Simulation summary

According to r2SCAN+rVV10, KBi2Po2 in R-3m has a mass density of 7.55 g/cm3, an energy relative to competing phases of 214 meV/atom, an E_coh per atom of 2.42 eV per atom and a DOS at the Fermi level of 0.72 per eV per atom. According to DFT-r2SCAN, Na2ZrI6 in P-31m, No. 162 has a mass density of 4.29 g/cm3, an energy relative to competing phases of 50 meV/atom and an E_coh per atom of 2.93 eV per atom. According to r2SCAN+rVV10, LaPdSb2 in P4/nmm, No. 129 has a mass density of 7.93 g/cm3, an energy relative to competing phases of 8 meV/atom, an E_coh per atom of 4.56 eV per atom and a DOS at the Fermi level of 0.68 per eV per atom. In the lab, CsPbF3 (Pm-3m) shows a density of 6 g/cm³. At the DFT-r2SCAN level, CsPbF3 in R3c shows a mass density of 5.97 g/cm3, an energy relative to competing phases of -15 meV/atom and an E_coh per atom of 3.93 eV per atom. According to r2SCAN+rVV10, CaIn2Te3 in Immm, No. 71 has a mass density of 5.85 g/cm3, an energy relative to competing phases of 96 meV/atom, an E_coh per atom of 3.34 eV per atom and a DOS at the Fermi level of 0.35 per eV per atom. According to r2SCAN+rVV10, LiSb3O4Cl2 in Amm2, No. 38 has a mass density of 5.20 g/cm3, an energy relative to competing phases of 12 meV/atom and an E_coh per atom of 3.95 eV per atom. According to DFT-r2SCAN, KNi3Bi5 in P6/mmm, No. 191 has a mass density of 8.63 g/cm3, an energy relative to competing phases of 34 meV/atom, an E_coh per atom of 3.00 eV per atom and a DOS at the Fermi level of 0.38 per eV per atom. At the DFT-PBEsol level, NaTi2N3 in P-3m1, No. 164 shows a mass density of 4.26 g/cm3. According to DFT-r2SCAN, full-Heusler LuPd2Pb has a mass density of 12.78 g/cm3, an energy relative to competing phases of 13 meV/atom, an E_coh per atom of 4.56 eV per atom and a DOS at the Fermi level of 0.41 per eV per atom. At the DFT-r2SCAN level, Sr3MoO6 in R-3, No. 148 shows a mass density of 5.08 g/cm3, an energy relative to competing phases of 33 meV/atom and an E_coh per atom of 5.65 eV per atom. According to r2SCAN+rVV10, K2MgSnI6 in P312, No. 149 has a mass density of 3.74 g/cm3, an energy relative to competing phases of 51 meV/atom and an E_coh per atom of 2.74 eV per atom. Experimentally, ThBe13 (Fm-3c) has a density of 4.1 g/cm³ (given as specific gravity). According to DFT-r2SCAN, ThBe13 in Fm-3c, No. 226 has a mass density of 4.18 g/cm3, an energy relative to competing phases of -118 meV/atom, an E_coh per atom of 4.12 eV per atom and a DOS at the Fermi level of 0.17 per eV per atom. According to r2SCAN+D4, Hg3Sb2F12 in C2 has a mass density of 5.72 g/cm3 and an energy relative to competing phases of 55 meV/atom. According to DFT-PBE, KSrTa2O6 in P4/mmm, No. 123 has a mass density of 7.35 g/cm3, an energy relative to competing phases of -4 meV/atom, an E_coh per atom of 6.55 eV per atom and a DOS at the Fermi level of 0.19 per eV per atom. According to r2SCAN+rVV10, P2O3S2 in C2, No. 5 has a mass density of 2.19 g/cm3, an energy relative to competing phases of 16 meV/atom and an E_coh per atom of 4.48 eV per atom. According to r2SCAN+rVV10, KIrTe2 in P-3m1, No. 164 has a mass density of 7.28 g/cm3, an energy relative to competing phases of 22 meV/atom and an E_coh per atom of 4.02 eV per atom. At the DFT-r2SCAN level, BaSn3 in P6_3/mmc, No. 194 shows a mass density of 6.34 g/cm3, an energy relative to competing phases of 27 meV/atom, an E_coh per atom of 3.45 eV per atom and a DOS at the Fermi level of 0.40 per eV per atom. At the BEEF-vdW level, YbCuSb in P6_3/mmc, No. 194 shows a mass density of 8.50 g/cm3 and a DOS at the Fermi level of 0.21 per eV per atom. According to DFT-r2SCAN, titanite-type CaAlTaO5 has a mass density of 5.41 g/cm3, an energy relative to competing phases of 6 meV/atom and an E_coh per atom of 6.80 eV per atom. At the r2SCAN+D4 level, Hg3RhSe2F5 in C2/m, No. 12 shows a mass density of 7.82 g/cm3 and an energy relative to competing phases of 39 meV/atom. According to DFT-r2SCAN, Ta2NbO3 in P4/mmm, No. 123 has a mass density of 11.18 g/cm3, an energy relative to competing phases of 14 meV/atom, an E_coh per atom of 7.33 eV per atom and a DOS at the Fermi level of 0.29 per eV per atom. According to DFT-r2SCAN, Na2Ni3S4 in Fmmm, No. 69 has a mass density of 3.58 g/cm3, an energy relative to competing phases of 9 meV/atom and an E_coh per atom of 3.85 eV per atom. At the DFT-r2SCAN level, Rb2In5As in P4/nmm shows a mass density of 5.39 g/cm3, an energy relative to competing phases of 46 meV/atom, an E_coh per atom of 2.36 eV per atom and a DOS at the Fermi level of 0.35 per eV per atom. According to r2SCAN+rVV10, GaSnO(BO3) in P1, No. 1 has a mass density of 4.49 g/cm3, an energy relative to competing phases of 149 meV/atom and an E_coh per atom of 5.45 eV per atom.